Q: What does r2SCAN+rVV10 give for a neutral N atom on Si's site in clean silicon (001) 2×1 surface under an equibiaxial in-plane strain of +3.0% (cell cross-section 2.51 nm² parallel to the surface) (remark: this method missed its lab check; a bare dimer is flat rather than buckled in some state; includes a rearrangement of the surface; on this stretched face a flat dimer may be lower; the dopant has lost some of that site's bonds)?
A: The E_seg(9→2), negative = favourable is -1.19 eV.

Q: What does LDA on r2SCAN+rVV10 geometries give for the short-circuited Pt/BaTiO3/Pt heterostructure (tetragonal P4mm film, all layers (001)-oriented) (BaO-terminated film, 17 cation planes, fcc Pt electrodes clamped to the film lattice, abrupt monodomain model, top interface with a full layer of Sr on the outermost cation sites, polarization pointing into the bottom interface) (remark: not checked against measurements)?
A: The electric field in the film perpendicular to the interfaces (positive in the polarisation direction) is 0.6 MV/cm.

Task: estimate the PBE0-D3(BJ)//ωB97X-D3(BJ) result for the gas-phase reaction Ta(NH2)I4 + NH3 → Ta(NH2)2I3 + HI (remark: the same calculation in ωB97M-V missed its lab check on transition metals' reaction enthalpies).
Answer: ΔH_rxn at 298 K 34.8 kJ/mol

Q: What does LAK on r2SCAN geometries give for an In atom (bonded to 6 O; to 5 O without the defect; 3.12 Å from the defect) at interstitial H (charge +1; as a hydroxyl; nearest metals In at 2.8 Å, In at 2.9 Å, In at 2.9 Å, In at 3.0 Å and In at 3.0 Å) in a-In–Ga–Zn–O with cation ratio In:Ga:Zn = 10:1:1 (remark: such values missed their lab check, which had only other elements; a learned potential made the glass; includes a lasting rearrangement of the glass)?
A: The ¹¹⁵In quadrupolar coupling constant C_Q is -218 MHz.

Task: estimate the r²SCAN result for an O vacancy with added 2 H near the interface of amorphous Al2O3 on amorphous SiO2 (1.7 Å into the amorphous SiO2 from interface 1) (remark: one site in one model; the passivant doesn't stay bonded at the defect; includes a wider rearrangement of the stack; an unsure charge correction; not checked against measurements).
Answer: H binding energy, positive when bound, referenced to 2 separate H_i 4.3 Å into a-SiO2, EF at the VBM of a-Al2O3 -0.72 eV

Task: estimate the HSE06//r2SCAN+rVV10 result for silanol-terminated α-cristobalite SiO2(101) (4.9 single silanols/nm²) with 1.2 OH/nm² replaced by Cl (simulation cell with a 1.63 nm² cross-section parallel to the surface).
Answer: valence-band maximum (VBM) of the upper half-slab on the absolute vacuum scale -9.22 eV and LUMO energy of the top half of the slab with respect to the vacuum level -1.43 eV

Q: What does r2SCAN with HSE06 band edges give for a Mn-for-Ge substitution in alpha-quartz germanium dioxide (P3121) (under the most favourable growth conditions for the dopant, Δμ_Mn = -4.29 eV and Δμ_Ge = -3.08 eV relative to the elemental phases) (remark: not checked against measurements)?
A: The defect formation energy of the +2 charge state for EF at the valence band edge is -0.86 eV, the defect formation energy of the +1 charge state for EF at the valence band edge is -0.41 eV, the defect formation energy of the 0 charge state for EF at the valence band edge is 2.06 eV, the defect formation energy of the -1 charge state for EF at the valence band edge is 6.04 eV, the defect formation energy of the -2 charge state for EF at the valence band edge is 11.55 eV and the defect formation energy at mid-gap is 2.06 eV.

Q: What does optB88-vdW//rev-vdW-DF2 give for the reaction Co(iPr-amd)2* → Co(iPr-amd)* + iPr-amd* on Si-terminated CoSi2(111) precovered with 4.0 I per nm² (1.49 nm² cell, iPr-amd: N,N'-diisopropylacetamidinate) (remark: the same calculation in rev-vdW-DF2 missed its lab check on clean surfaces' barriers; a lower path may have been missed)?
A: The barrier height from the adsorbed reactant to the transition state is 1.65 eV.

Task: estimate the HSE06-D3(BJ) on r2SCAN+rVV10 geometries result for one hydrogen atom on free-standing monolayer hexagonal BN with a B monovacancy whose 3 surrounding atoms are replaced by O (remark: r2SCAN+rVV10 missed the one such barrier measured; partly strain, at r2SCAN+rVV10's lattice constant).
Answer: energy of the penetration transition state with respect to the isolated atom 1.26 eV, energy relative to ½ H2 at the transition state for passing through 3.52 eV and energy at the highest point of the path through the sheet, relative to an adatom on the pristine sheet 1.29 eV

Task: estimate the GGA-PBEsol result for TiO2:In,Sb (rutile, 1 In_Ti + 1 Sb_Ti in 16 f.u.) (lowest-energy configuration in the search, zero-stress geometry, symmetry Cm, a ≤ b along the parent rutile axes) (remark: not checked against measurements; the rutile cell can't hold a distortion that may lower it).
Answer: unit-cell edge length a 4.623 Å, cell length b 4.623 Å, lattice constant c 2.977 Å, V_cell/Z 31.82 Å^3 and maximum angular distortion of the unit cell from 90° 0.1 deg

Task: estimate the RPBE//rev-vdW-DF2 result for the reaction Ru(cyclo[CCHCHCHCHCH])* → Ru* + cyclo[CCHCHCHCHCH]* on Al/Ru-terminated RuAl(110) (remark: this method puts whole depositions too far uphill; an adsorbate's ring lies on the surface, and has nearly left its metal).
Answer: reaction energy for separately adsorbed reactants and products 1.12 eV

Task: estimate the ωB97M-V/C-PCM//B3LYP-D4 result for the aqueous cleavage of the B-O bond of BF2-OSi(OH)3 (a cluster model of borosilicate glass) by HO2⁻ (keeping its O-O bond) (with 3 extra explicit water molecules and 1 M etchant, via an associative route) (remark: this method missed its lab check).
Answer: Gibbs free energy of the reactant complex relative to the separated reactants at 25 °C -34.0 kJ/mol, G(first intermediate, adduct) − G(separated reactants) at 25 °C -121.7 kJ/mol, Gibbs energy ΔG of the 2nd intermediate (addition complex) relative to the infinitely separated reactants at 25 °C -50.4 kJ/mol and relative Gibbs energy of the post-reaction complex (25 °C, separated reactants as zero) -111.2 kJ/mol

Task: estimate the collision-limit rate theory on ωB97M-V//ωB97X-D3(BJ) result for the gas-phase formation of HfH3(CH3O) and BH2OCH3 from HfH2(CH3O)2 and BH3 via ligand exchange (remark: not checked against measurements; no saddle was found, and the real rate may be far lower; the pair may be trapped as a complex).
Answer: log10 of an upper limit on the reaction probability per collision at 100 °C in the high-pressure limit -7.1, log10 of an upper limit on the reaction probability per collision at 200 °C in the high-pressure limit -5.6, log10 of an upper limit on the reaction probability per collision at 300 °C in the high-pressure limit -4.7 and log10 of an upper limit on the reaction probability per collision at 400 °C in the high-pressure limit -4.0

Q: What does HSE06 on r2SCAN geometries give for an H atom (neighbours Ga at 1.61 Å (which has 3 O), Zn at 2.16 Å (4 O), In at 2.26 Å (5 O); nearest O at 2.42 and 2.67 Å) at an O vacancy holding one H (charge 0; as H on metal; the missing O was bonded to 1 In, 2 Ga and 1 Zn; nearest metals Ga at 1.8 Å, Zn at 2.1 Å, In at 2.3 Å, Ga at 2.4 Å and In at 3.3 Å) in a-InGaZnO4 (remark: not checked against measurements; a learned potential made the glass; it may ionize in a larger cell; this form is never the stable one in HSE06)?
A: The A_iso(¹H) is 5.5 MHz, the principal hyperfine parameter Aii of ¹H (smallest in magnitude) is 4.7 MHz, the middle eigenvalue of the ¹H hyperfine matrix (ordered by magnitude) is 5.2 MHz and the largest-magnitude eigenvalue of the ¹H hyperfine matrix is 6.6 MHz.

Q: What does RPBE on rescaled r2SCAN geometries give for an isolated 0.49 nm thick (0001) slab of Ta2N (ditantalum nitride) (P-3m1) (3-atomic-layer slab, both surfaces Ta-terminated, unrelaxed spacing of 1.26 Å to the subsurface N layer, T = 300 K, transport along [11-20]) (remark: not checked against measurements)?
A: The ballistic electrical conductance per unit transverse length is 5.57 G₀/nm, the ballistic electrical conductance divided by cross-section area is 0.873 ×10¹⁵ S/m², the ballistic conductance per unit area relative to bulk is 1.29 and the fraction of bulk conductivity at the same constant scattering time is 1.24.

Task: estimate the B3LYP-D4/C-PCM result for the first transition structure for scission of the Y-O bond of Y(OH)2(H2O)-OY(OH)2(H2O), a molecular model of Y2O3, by the F⁻ ion in water (3 further explicit waters, etchant at 1 mol/L, a path on which the metal first binds the new group; at this point: Y-F forms).
Answer: angle between the incoming and leaving groups at the reaction center 74 deg